DFT results

formula, case, functional, remark, IR intensity per cell with the field normal to the surface [km/mol]
Ir(111) covered by a quarter monolayer of fcc-hollow O in a (2×2) structure, "band of the O-H stretch of weakly hydrogen-bonded OH bonded to two Ir (one mode per cell) at the reacting site after the step RuCp2 → C10H9Ru* + H* (RuCp2 dissociates at a C-H bond of a ring), cell area 1.0 nm²", r2SCAN+rVV10, not checked against measurements; the product may have lower forms, 12